According to rigid-ion Morse (force field), trigonal BaSr$_{2}$ZrTi$_{2}$O$_{9}$ (P$\bar{3}$m1, No. 164) (remark: doubtful: the cell and its end members may not have kept one structure) has a mixing enthalpy with respect to P$\bar{3}$m1 Ba$_{3}$ZrTi$_{2}$O$_{9}$ and P$\bar{3}$m1 Sr$_{3}$ZrTi$_{2}$O$_{9}$ of 3.670 meV atom⁻¹.